First-principles data

We ran r²SCAN on La2RuIn8 in P4/mmm and found that its L* value is 83, its CIELAB a* is 0.00, its CIELAB b* is 2 and its C* value in CIELAB color space is 2.
When Y3In in Pm-3m is calculated with r²SCAN, the L* value is 78, the CIELAB a* is 3, the CIELAB b* is 14 and the C* value in CIELAB color space is 14.